Computed values

monoclinic CSiSn$_2$ (space group No. 11) by optB86b-vdW (remark: doubtful: it includes the strain energy of another functional's geometry) => E$_f$ 0.47 eV/atom
trigonal ordered Ge$_{0.25}$Si$_{0.75}$ (space group No. 156), +3% biaxial strain in the (0001) plane by DFT-PBE => V/N 22.4 Å³ per atom